DFT results

| formula | functional | Hf-C distance in the transition state (breaking bond) [Å] | magnitude of the transition state's imaginary frequency (rigid slab) [cm-1] | net Bader charge on the adsorbate in the transition state [e] | zero-point correction to the forward barrier [eV] |
|---|---|---|---|---|---|
| Hf(CH<sub>3</sub>)<sub>2</sub>* fragmentation step giving Hf(CH<sub>3</sub>)* + CH<sub>3</sub>* on a HfN(100) slab with an Hf/N mixed termination | rev-vdW-DF2 | 3.83 | 201 | -0.57 | -0.01 |